First-principles data

At the DFT-r2SCAN level, interfacial tellurium impurity on silicon lattice sites, NiSi(001) on Si(001) (1.12×10¹⁴ per cm²) (remark: a nearly equal site gives another shift; an idealized interface; this method failed its lab check) shows an electron injection barrier at the contact of 0.51 eV and a p-type Schottky barrier height of 0.27 eV.
At the r²SCAN with HSE06 band edges level, BeCu on ZnO(101̄0) (remark: this method failed its lab check) shows an n-type Schottky barrier of -0.37 eV and a p-type Schottky barrier of 2.87 eV.
According to r²SCAN+rVV10 with HSE06 band edges, monoclinic TaSb₂(101̄) on tetragonal SrS₂(100) (remark: this method failed a lab check: a barrier's change between two metals on one substrate) has an n-type Schottky barrier of 1.87 eV and a p-type Schottky barrier of 0.50 eV.
According to r²SCAN+rVV10 with HSE06 band edges, NaTl-type LiGa(111) on tetragonal Cu₂ZnGeS₄(001) (remark: this method failed a lab check: a barrier's change between two metals on one substrate) has an n-type Schottky barrier of 0.46 eV and a p-type Schottky barrier of 1.20 eV.
According to r²SCAN+rVV10 with HSE06 band edges, R-3m Ti5Al2C3(0001) on Pnma TcP3(100) (remark: this method failed a lab check: a barrier's change between two metals on one substrate) has an n-type Schottky barrier of 0.39 eV and a p-type Schottky barrier of 0.56 eV.
According to r²SCAN+rVV10 with HSE06 band edges, orthorhombic Ru₂Si(010) on cubic TiNiSn(110) (remark: this method failed a lab check: a barrier's change between two metals on one substrate) has an n-type Schottky barrier of 0.02 eV and a p-type Schottky barrier of 0.57 eV.
At the r²SCAN with HSE06 band edges level, Ti₃AlC₂ on AlSb(001) (remark: this method failed its lab check) shows an n-type Schottky barrier of 1.00 eV and a p-type Schottky barrier of 0.57 eV.
At the r²SCAN+rVV10 with HSE06 band edges level, Fm-3m TiC(100) on C2/c LuNbO4(110) (remark: this method failed a lab check: a barrier's change between two metals on one substrate) shows an n-type Schottky barrier of 2.04 eV and a p-type Schottky barrier of 3.16 eV.
According to r²SCAN+rVV10 with HSE06 band edges, cubic V₃Ge(111) on rhombohedral Ba₂NF(0001) (remark: this method failed a lab check: a barrier's change between two metals on one substrate) has an n-type Schottky barrier of 1.08 eV and a p-type Schottky barrier of 0.76 eV.
At the r²SCAN with HSE06 band edges level, CaAu₅ on 3C-SiC(110) (remark: this method failed its lab check) shows an n-type Schottky barrier of 0.52 eV and a p-type Schottky barrier of 1.71 eV.
According to r²SCAN+rVV10 with HSE06 band edges, I41md NbAs(101) on I-4 ZnAl2Te4(100) (remark: this method failed a lab check: a barrier's change between two metals on one substrate) has an n-type Schottky barrier of 1.40 eV and a p-type Schottky barrier of 0.80 eV.
According to r²SCAN+rVV10 with HSE06 band edges, cubic TaN(100) on tetragonal CuAlSe₂(110) (remark: this method failed a lab check: a barrier's change between two metals on one substrate) has an n-type Schottky barrier of 0.94 eV and a p-type Schottky barrier of 1.37 eV.